According to PBEsol+D3, CO2 (P42/mnm) has a K0 of 12 GPa. Experiment gives CO2 (I, Pa-3) a bulk modulus of 6 GPa (high-pressure phase, zero-pressure value).
According to HSE06, TaPd2In (P4/mmm) (on the lattice of ZrPd2In) has a K0 of 107 GPa.
According to PET-OMat-S (machine-learned potential), In3Ga2Sb4As (I-4m2) has a K0 of 41 GPa.
According to r2SCAN, Al2Te3 (I41md) has a K0 of 21 GPa.